Computed values

We ran r2SCAN on r2SCAN+rVV10 geometries on a surface Co atom (bonded to 7 Si, and to Cl of the adsorbate; 0.5 Å below the adsorbate-free surface's top heavy atom) beside reacted WCl5 (split into Cl2W (on Co and Si), 2 × Cl (on Si) and Cl (on Co and Si)) on pristine CoSi₂(111) terminated by a complete Si–Co–Si triple layer (coverage 0.91 per nm²) (remark: other products may be lower) and found that its ground-state Bader charge of Co is -0.84 e and its Q_Bader of Co (final state, incl. core-hole charge) is -0.57 e.
We ran r2SCAN on r2SCAN+rVV10 geometries on a surface Co atom (bonded to 3 H and 9 Co; level with the surface's top heavy atom; one of 16 alike) of (0001) surface of cobalt with every fcc hollow occupied by one hydrogen atom and found that its ground-state Bader charge of Co is 0.24 e, its Q_Bader of Co (final state, incl. core-hole charge) is 0.09 e, its ground-state spin moment localized on Co is 1.67 Bohr magnetons and its on-site spin magnetic moment μ_s of Co (XPS final state, with core hole) is 0.31 Bohr magnetons.